First-principles data

With PET-MAD-S 1.6 (machine-learned potential), we obtain for Pb5SeTe4 [#12] an atomic volume of 34 A^3/atom. Calculations on the (100) surface plane of NiSb2 (nickel diantimonide) [#58] (10.4-Å-thick slab) with LDA yield an E_vac − E_F of 4.5 eV. Calculations on a neutral V_C center in smithsonite (zinc carbonate) [#167] (supercell of 40 atoms) with r2SCAN yield a theoretical largest eigenvalue gap in the neighborhood of the Fermi level of 2.583 eV and a theoretical HOMO-LUMO energy gap ΔE_HL of 0.000 eV. Calculations on Hg2Zn3S5 [R3m] with PET-OMat-S (machine-learned potential) (remark: without LO-TO splitting) yield a highest-frequency Γ mode without LO–TO splitting of 319 cm⁻¹. With PBEsol, we obtain for the (100) surface plane of Ge3C [#115] (12.7-Å-thick slab) an E_vac − E_F of 4.4 eV. With PBEsol, we obtain for the (10-10) surface plane of Al6SbAs5 [#157] (18.3-Å-thick slab) an electron affinity χ of 3.9 eV. Measurements on TiO2 (rutile, P42/mnm) find a mean surface energy of 2.2 J/m² (anhydrous surface). Calculations on the (001) surface of baddeleyite-type TiO2 [P21/c] (12.3 Å film) with r2SCAN (remark: doubtful: it includes the strain energy of another functional's geometry) yield a surface energy σ of 1.0 J m-2. With LDA, we obtain for the (001) surface plane of rutile osmium dioxide (9.6-Å-thick slab) an E_vac − E_F of 4.5 eV.